ωB97M-V//ωB97X-D3(BJ) run on bimolecular gas-phase exchange MoH3Cl + SiH4 → MoH4 + SiH3Cl (remark: not checked against measurements) finished: molar reaction enthalpy ΔrH at T = 298 K = 70.2 kJ mol⁻¹, Gibbs free energy of reaction at 100 °C and 1 bar = 71.2 kJ mol⁻¹, Gibbs free energy of reaction at 200 °C and 1 bar = 71.5 kJ mol⁻¹, Gibbs free energy of reaction at 300 °C and 1 bar = 71.8 kJ mol⁻¹, Gibbs free energy of reaction at 400 °C and 1 bar = 72.1 kJ mol⁻¹